DFT results

PBE+D3(BJ) run on In2GaP3 (space group I-4m2), (100) surface, 4.0 Å film finished: electron affinity = 3.80 eV
PBE0 run on β-Ga2Se3 (space group Cc), Ge substituting for Ga (site 1 of 2), 8.33% Ge finished: calculated energy gap between occupied and unoccupied states = 1.191 eV, net magnetic moment of the simulation cell (spin only) = 1 μB, largest local spin magnetic moment μ_spin = 0.159 μB
BLYP run on tetragonal lanthanum oxychloride (space group No. 129), (1 0 1) slab, d_slab = 14.2 Å finished: valence band maximum below the vacuum level = 5.89 eV
rev-vdW-DF2 run on Br₂CrGaS₂ (space group No. 25), two-dimensional crystal, 2 monolayers (remark: doubtful) finished: electron affinity = 5.62 eV
DFT-LDA run on GaInS₂ (space group No. 186) finished: elastic constant C13 = 13.88 GPa, elastic constant C33 = 44.69 GPa, elastic constant C44 = 10.88 GPa
DFT (r2SCAN) run on wurtzite ZnSe (space group P63mc), (10-10) surface, 10.4 Å film finished: average nearest-neighbour interatomic distance = 2.398 Å, slab thickness between the outermost nuclei = 8.482 Å, min. internuclear distance = 2.329 Å
WC run on hexagonal niobium diboride, (112̄0) slab, d_slab = 10.8 Å finished: E_vac − EF = 4.75 eV [observed: NbB2 (P6/mmm): work function = 3.65 eV (thermionic emission)]
MACE-MPA-0 (machine-learned potential) run on HfZrTiN3 (space group P3m1), neutral Ti vacancy, 24-atom cell, from the pure elements finished: E_f = 3.03 eV
DFT-LDA run on chalcopyrite silver gallium telluride, (1 1 0) slab, d_slab = 8.9 Å finished: calculated Eg (direct) = 1.248 eV [observed: bulk AgGaTe2 (chalcopyrite, I-42d): band gap = 1.32 eV (300 K)]
DFT (PBE) run on Al₂N₆Sc₃Y (space group No. 5) finished: static εr = 45.0
optB88-vdW run on niobium arsenide (space group No. 109), (1 1 0) slab, d_slab = 6.1 Å (remark: doubtful: it includes the strain energy of another functional's geometry) finished: surface energy γ = 1.92 J m⁻²
DFT (PBE) run on InGaSeTe (space group C2) (remark: without LO-TO splitting) finished: ω_max(Γ) = 229 cm^-1